Simulation summary

Task: estimate the transition-state theory on ωB97M-V//r2SCAN+rVV10 result for Mo(CO)6 adsorbed on amorphous Si2N2O with 1.7 NH2, 3.4 OH and 3.4 NH per nm² (1.18 nm² cell) (remark: not checked against measurements; one patch of a glass that a learned potential made; the slab has a lower form).
Answer: Arrhenius desorption activation energy of the intact molecule at 250 °C 0.57 eV, common logarithm of k_des in s⁻¹ for the molecularly adsorbed species leaving intact at 150 °C 10.1, common logarithm of k_des in s⁻¹ for the molecularly adsorbed species leaving intact at 250 °C 11.4, common logarithm of k_des in s⁻¹ for the molecularly adsorbed species leaving intact at 350 °C 12.3 and common logarithm of k_des in s⁻¹ for the molecularly adsorbed species leaving intact at 450 °C 12.9

Task: estimate the transition-state theory on optB88-vdW//r2SCAN+rVV10 result for the reaction C7H5O* + H2O → benzaldehyde + OH* at a full inhibitor layer of benzaldehyde (bound by benzaldehyde → C7H5O* + ½ H2; 2.5 per nm²) on bare Ru(0001) slab (cell footprint 1.57 nm², gas pressure set to 10 Pa) (remark: r2SCAN+rVV10 missed its lab check on layers' densities and losses; includes a rearrangement of the surface; the loss may only thin the layer; with estimated vibrations).
Answer: log10 of the net turnover frequency in s⁻¹ at 150 °C, neglecting competing reactions -17.3, log10 of the net turnover frequency in s⁻¹ at 250 °C, neglecting competing reactions -12.5, log10 of the net turnover frequency in s⁻¹ at 350 °C, neglecting competing reactions -9.3 and log10 of the net turnover frequency in s⁻¹ at 450 °C, neglecting competing reactions -7.0

Q: What does r2SCAN with HSE06 band edges give for interstitial B (B_i) in CuAu-I GaAlAs2 (ordered phase of the alloy) (remark: a lower state may be missing)?
A: The (1+/1-) defect level above the top of the valence band is 1.20 eV and the (1+/1-) defect level below the bottom of the conduction band is 0.65 eV.

Task: estimate the harmonic transition-state theory on RPBE//rev-vdW-DF2 result for HCOOH(a) → HCOO(a) + H(a) on the Mo(110) facet.
Answer: lg(k_fwd/s⁻¹) at 200 °C 8.5, lg(k_fwd/s⁻¹) at 300 °C 9.3, lg(k_fwd/s⁻¹) at 400 °C 9.9, log10 of the reverse rate constant in s⁻¹ at 300 °C, per site at unit coverages -0.9 and log10 of the reaction probability per incident gas molecule at 300 °C -2.8

Q: What does harmonic transition-state theory on optB88-vdW//rev-vdW-DF2 give for the dissociation of adsorbed RuO3(OH) into adsorbed RuO3 and adsorbed OH on the Ru/Si-terminated (110) surface of CsCl-type RuSi (remark: the same calculation in rev-vdW-DF2 missed its lab check on barriers; the surface itself rearranges; only an estimate, as no saddle converged; a reactant or product has no intact minimum)?
A: The lg(k_fwd/s⁻¹) at 200 °C is 6.1, the lg(k_fwd/s⁻¹) at 300 °C is 7.3 and the lg(k_fwd/s⁻¹) at 400 °C is 8.2.

Task: estimate the HSE06 on r2SCAN geometries result for an O atom (bonded to 1 In, 1 Ga and 2 Zn at 1.93 to 2.11 Å) in amorphous InGaZnO_x (In/Ga/Zn molar ratio 1/2/1) (sample 2, generated by quenching, no defect introduced) (remark: such values missed their lab check; a learned potential made the glass).
Answer: C_Q(¹⁷O) -2.29 MHz

Task: estimate the PBEsol ΔSCF on r2SCAN+rVV10 geometries result for a surface Mg atom (bonded to 5 O, and to F of the adsorbate; level with the adsorbate-free surface's top heavy atom; one of 2 alike) beside intact adsorbed CF2 on bare MgO(100) (coverage 0.71 per nm²) (remark: its lab check passed, but had no case like this; its calibration, in a metal, may not carry over; at best metastable, as a reacted form is lower).
Answer: Mg 2p3/2 XPS binding energy referred to the vacuum level of the surface before adsorption and calibrated to a single measured peak 54.06 eV

Q: What does r2SCAN give for interstitial Cl (Cl_i) in Pd2Al3 (P-3m1, no. 164) (remark: a host atom left its site as it relaxed)?
A: The Ω_rel (supercell size: 180 sites) is 16.1 Å^3, the distance from the point-defect atom to the closest aluminum atom is 2.19 angstrom and the Q_Bader(Cl), defect atom is -1.08 e.

Task: estimate the r2SCAN+rVV10 on r2SCAN geometries result for ruthenium interstitial in amorphous Zn2SiO4 (charge state 0, averaged over cells) (remark: not checked against measurements; a learned potential made the glass; charge or spin leaves the guest in some cells; an electronic state is unsure; may be too low, as a lower state was found).
Answer: barrier to diffuse 10 Å from its lowest-energy site 2.73 eV

Q: What does r2SCAN give for Ga replacing Cu at the peak of the γ-surface path for a 1/2[1-10] displacement on (110) in Cu (Fm-3m, no. 225)?
A: The net atomic charge of Ga from Bader analysis, site nearest the fault plane is 0.26 e, the shortest interatomic distance from Ga at the site adjacent to the fault plane (closest site) is 2.346 angstrom, the QTAIM charge of Ga at a site remote from the fault is 0.27 e, the Ga nearest-neighbour distance far from the fault plane is 2.548 angstrom and the relaxation volume at a bulk-like site far from the fault plane is 2.8 Å^3.

Q: What does transition-state theory on CCSD(T)//PBE0-D3(BJ) give for the gas-phase reaction HfCl3(NEt2) → HfCl3(NHEt) + C2H4 (remark: not checked against measurements)?
A: The log10 of the high-pressure-limit unimolecular rate constant k∞ in s⁻¹ at 200 °C is -23.0, the log10 of the high-pressure-limit unimolecular rate constant k∞ in s⁻¹ at 300 °C is -16.7 and the log10 of the high-pressure-limit unimolecular rate constant k∞ in s⁻¹ at 400 °C is -12.2.

Q: What does r2SCAN+rVV10 give for a WSSe monolayer stacked on a MoSe2 monolayer in the AbA CaC configuration with its Se-W-S planes running upward (atomic planes listed from the bottom, A/B/C for anions, layers strained to share one in-plane unit cell) (remark: not checked against measurements)?
A: The ΔE relative to AbA BcB stacking is -1.22 meV per unit cell, the interlayer distance between facing atomic planes is 3.299 angstrom, the change in electrostatic potential from the bottom vacuum to the top vacuum is -630.7 mV, the ω_shear (rigid layers) is 15.4 cm-1, the layer-breathing mode (LBM) frequency for rigid layers is 27.1 cm-1 and the 2D electron density lost by the bottom layer to the top layer is -2.23 ×10¹² cm⁻².

Task: estimate the r2SCAN result for the fcc Ir(111) / Si-terminated fluorite CoSi2(111) junction (written bottom/top, 13:7 surface unit cells matched, mismatch strain up to 0.7%, each crystal twisted by 5° from the previous one (close-packed rows)) (remark: this method missed its lab check; an idealized interface).
Answer: W_adh, CoSi2 on Ir 3.88 J m-2

Q: What does r2SCAN ΔSCF on r2SCAN+rVV10 geometries give for an O atom (bonded to 2 Si of the surface) of reacted N2O (split into N2 (with no bond to the surface) and O (on Si)) on F-covered Si(100)-p(2×1) with all dimers doubly occupied (one F per dimer Si) (surface concentration Γ = 0.85 nm⁻²) (remark: not checked against measurements; other products may be lower)?
A: The O 1s binding energy shift relative to O bonded to N in gas-phase N2O is -3.94 eV, the initial-state part of BE(O 1s) − BE(1s of N-bonded O in N2O gas) is -0.71 eV and the screening term in ΔE_B(O 1s) relative to N-bound O in N2O(g) is -3.23 eV.

Q: What does PBEsol on HSE06 geometries give for the complex formed by interstitial H and interstitial H (H_i–H_i) in HfZrO4 (Pc, no. 7) (polar orthorhombic phase, Hf and Zr in alternate (001) planes, charge -1, spin 1/2, about C1 symmetry, nucleus: Hf with 7 O at 2.06 to 2.24 Å, 6.36 Å from the atom with the most spin, mean of 2 alike) (remark: this charge is never the stable one)?
A: The spin density integrated over the atom's Voronoi cell is 0.010 electrons.

Q: What does transition-state theory on HSE06-D3(BJ)//r2SCAN+rVV10 give for MoCl5 adsorbed on a full inhibitor layer of ethanol (bound by EtOH + OH* → C2H5O* + H2O; 5.6 per nm²) on OH-covered Cu2O(100) (5.6 bridging OH per nm²), a model for native Cu oxide (surface cell area 1.43 nm²) (remark: not checked against measurements; its electronic state is in doubt; the adsorbed precursor is ionized, so this holds only at about one per cell; with estimated vibrations)?
A: The Arrhenius desorption activation energy of the intact molecule at 400 °C is 0.66 eV, the common logarithm of k_des in s⁻¹ for the molecularly adsorbed species leaving intact at 250 °C is 10.2, the common logarithm of k_des in s⁻¹ for the molecularly adsorbed species leaving intact at 400 °C is 11.6 and the common logarithm of k_des in s⁻¹ for the molecularly adsorbed species leaving intact at 550 °C is 12.5.

Task: estimate the rev-vdW-DF2 result for H atom transfer from adsorbed C2H5 to the Si-terminated (112) surface of tetragonal MoSi2, leaving C2H4*.
Answer: C-H bond length in the transition state (breaking bond) 1.68 angstrom, absolute value of the transition-state imaginary frequency, frozen slab 548 cm-1, total net Bader charge of the adsorbed species in the TS geometry -0.52 e and ZPE correction to the forward barrier -0.16 eV

Task: estimate the r2SCAN result for O on As's site next to Si on Al's site in zinc-blende AlAs (F-43m) (charge +1, C3v symmetry, local vibrational mode: the highest of 5, 2-fold degenerate).
Answer: ν_harm(¹⁸O) − ν_harm(¹⁶O) for isotopic substitution of the defect O -20.0 cm-1

Task: estimate the r2SCAN on r2SCAN+rVV10 geometries result for a C atom (bonded to 3 H and C) of intact adsorbed EtOH on bare NiAl(110) surface (surface concentration Γ = 1.08 nm⁻²).
Answer: Bader effective charge of carbon in the ground state 0.05 e

Q: What does DLPNO-CCSD(T)/CBS//B3LYP-D4 plus ωB97M-V/SMD solvation give for aqueous-phase scission of the silicon–germanium bond in SiH2(GeH3)-GeH3 (a molecular model for SiGe) by the OH⁻ ion (extra explicit waters: 3, etchant: 1 M, mechanism: associative) (remark: this method missed its lab check; the change with temperature is unreliable; ωB97M-V's barriers for Ge and SiGe are far above those from measured etch rates)?
A: The log₁₀(k_TST/s⁻¹) per bond (80 °C, [etchant] = 1 M) is 2.6.

Task: estimate the LAK on r2SCAN geometries result for an O atom (bonded to 2 In and 2 Ga; 2.84 Å from the defect) at interstitial H (charge +1; as a hydroxyl; nearest metals Ga at 2.3 Å, Ga at 2.4 Å, Ga at 2.5 Å, In at 3.1 Å and In at 3.2 Å) in indium gallium oxide (amorphous, 1 In per 5 Ga) (remark: such values missed their lab check; a learned potential made the glass).
Answer: C_Q(¹⁷O) 1.99 MHz

Q: What does scalar-relativistic PBE0 give for a free pair of neutral selenium and barium atoms (lowest electronic state found, head-on collision, vs. center-of-mass energy) (remark: not checked against measurements)?
A: The minimum interatomic separation R_min in a collision at 1 eV is 2.017 angstrom, the minimum interatomic separation R_min in a collision at 3 eV is 1.941 angstrom, the minimum interatomic separation R_min in a collision at 10 eV is 1.769 angstrom, the minimum interatomic separation R_min in a collision at 30 eV is 1.528 angstrom, the minimum interatomic separation R_min in a collision at 100 eV is 1.219 angstrom and the minimum interatomic separation R_min in a collision at 300 eV is 0.936 angstrom.

Q: What does ωB97M-V//ωB97X-D3(BJ) give for gaseous Mo(N(CH3)2)3Cl?
A: The GS spin multiplicity is 1.

Q: What does r2SCAN give for one added water molecule (whole or as two hydroxyls) in amorphous In-Zn oxide (In:Zn = 1:3) (at a site beside a void where it rests at charge 0 as two hydroxyls, with O bonded to Zn at 1.96 Å, Zn at 2.08 Å, Zn at 2.48 Å, and O bonded to Zn at 2.07 Å, In at 2.16 Å, Zn at 2.37 Å, Fermi level at the conduction band minimum, against water vapour) (remark: a learned potential made the glass; not checked against measurements, and a related check on crystals missed; without dispersion; one site in one model)?
A: The charged-state formation energy (q = 0) is -1.02 eV.

Task: estimate the rev-vdW-DF2 result for few-layer MoSe2 (N = 4) stacked as AbA–BaB–AcA–CaC (stacking listed bottom to top, anions in uppercase) (remark: not checked against measurements).
Answer: E_v vs. top-surface vacuum level -5.266 eV and conduction-band minimum (CBM) measured from the upper-surface vacuum level -4.339 eV

Q: What does PBE0-D3(BJ)//ωB97X-D3(BJ) give for the insertion MoOCl4(g) + SiF2(g) → MoO(SiClF2)Cl3(g) (remark: the same calculation in ωB97M-V missed its lab check on transition metals' reaction enthalpies)?
A: The 298 K reaction enthalpy is -204.5 kJ/mol.

Task: estimate the r2SCAN+rVV10 result for Mg grown pseudomorphically on monolayer WSe2.
Answer: film strain from lattice mismatch, own HCP (0001) reference (+ = tensile, − = compressive) 3.9 %

Q: What does rev-vdW-DF2 give for the band of the antisymmetric Si-Cl stretch of Cl bonded to Si (mixed with the skeletal bend at Si bonded to C, two Cl and O; one mode per cell) at the reacting site after the step O-H* + Si(nPr)Cl3 → O-Si(nPr)Cl2* + HCl on amorphous SiO2 with 4.1 OH/nm² (1.5 nm² surface cell) (remark: one small patch, and a learned potential made the glass; the product may have lower forms)?
A: The mean bond length ⟨r⟩ of the stretching bonds is 2.071 angstrom.

Q: What does r2SCAN+rVV10 give for Ge2H6 adsorbed on bare Si0.5Ge0.5(100), with buckled dimers (p(2×2)) (1.22 nm² cell) (remark: not checked against measurements; one random arrangement of the alloy)?
A: The ΔE_ads for the molecularly adsorbed state (negative = stable) is -0.71 eV.

Q: What does PBEsol ΔSCF on r2SCAN geometries give for a B antisite on the N site (BN) in h-BN (P63/mmc, no. 194) (at the measured lattice, charge -2, atom: B with 4 B at 1.59 to 1.87 Å, part of the defect) (remark: such values missed their lab check, which had only other elements)?
A: The change in boron 1s binding energy from its perfect-crystal value is -8.15 eV.

Task: estimate the r2SCAN result for a Zn atom (bonded to 4 O at 1.87 to 2.04 Å) in amorphous InGaZnO_x (In/Ga/Zn molar ratio 3/1/2) (sample 5, generated by quenching, no defect introduced) (remark: such values missed their lab check; a learned potential made the glass).
Answer: ⁶⁷Zn quadrupolar coupling constant C_Q 24.0 MHz and quadrupolar asymmetry parameter η_Q 0.62

Task: estimate the rev-vdW-DF2 result for solid Mg(thd)2(en) (type: molecular crystal, space group: P-1, Z (primitive): 4, model: ordered (actual crystal disordered)).
Answer: mass density 1.096 g/cm^3